Simulation summary

Compound; Case; Functional; Remark; Result
interstitial F atom beneath the ZrSi₂(021) surface with Si termination; a, b, c with c < a < b, 1.6 atoms of F per nm², most favourable site in the first 2.58 Å under the surface; r2SCAN+rVV10 on rescaled rev-vdW-DF2 geometries; the same calculation in rev-vdW-DF2 missed its lab check on pure metals; "solution energy E_sol of F relative to HF(g) − ½ H₂(g) (E_sol < 0 exothermic) 0.95 eV; energy relative to adsorbed F 2.50 eV"
subsurface F_i in Rh(100); 1.7 F atoms/nm², lowest-energy site 2.15–4.3 Å below the surface; r2SCAN+rVV10 on rescaled rev-vdW-DF2 geometries; the same calculation in rev-vdW-DF2 missed its lab check on pure metals; "solution energy E_sol of F relative to HF(g) − ½ H₂(g) (E_sol < 0 exothermic) 4.98 eV; energy relative to adsorbed F 5.37 eV"
subsurface interstitial P under the Ru(10-11) surface; 1.5 P atoms/nm², most stable site 2.15 to 4.3 Å deep; RPBE on rescaled rev-vdW-DF2 geometries; "the same calculation in rev-vdW-DF2 missed its lab check on pure metals; metastable, as a structure with a displaced host atom lies over 1 eV lower"; "energy of absorption per P atom from PH₃ gas with release of 3/2 H₂ gas (negative if exothermic) 2.89 eV; energy relative to adsorbed P 5.41 eV"